{"compound": "α-NiS", "space_group": "P63/mmc", "method": "DFT (LDA)", "DOS within ~0.2 eV of EF [states/eV per atom]": 0.619, "mean magnitude of the group velocity on the Fermi surface [10⁵ m/s]": 3.625}
{"compound": "titanium monoselenide", "space_group": "P6_3/mmc", "system": "(10-10) facet, 11.6 Å thick film", "method": "DFT-r2SCAN", "DOS within ~0.2 eV of EF [states/eV per atom]": 0.847}
{"compound": "zirconium tantalum carbide (ZrTa2C3)", "space_group": "P-3m1", "system": "(10-10) facet, 11.0 Å thick film", "method": "optB88-vdW", "DOS within ~0.2 eV of EF [states/eV per atom]": 0.286}
{"compound": "TiWGe2Si2", "space_group": "F222", "system": "(110) facet, 8.2 Å thick film", "method": "DFT-PBEsol", "DOS within ~0.2 eV of EF [states/eV per atom]": 0.585}
{"compound": "khatyrkite (Al2Cu)", "system": "(101) facet, 7.5 Å thick film", "method": "vdW-DF-cx", "DOS within ~0.2 eV of EF [states/eV per atom]": 0.357}
{"compound": "barium lead hydride (BaPbH6)", "space_group": "R-3m", "method": "WC", "remark": "doubtful", "DOS within ~0.2 eV of EF [states/eV per atom]": 0.032}
{"compound": "cobalt disilicide", "space_group": "P4/mmm", "system": "(110) facet, 9.5 Å thick film", "method": "DFT-PBEsol", "DOS within ~0.2 eV of EF [states/eV per atom]": 0.479, "largest local spin magnetic moment μ_spin [Bohr magnetons]": 0.000}
{"compound": "palladium nickel germanide (PdNiGe2)", "space_group": "Pmn2_1", "system": "(100) facet, 7.0 Å thick film", "method": "DFT-PBEsol", "DOS within ~0.2 eV of EF [states/eV per atom]": 0.418}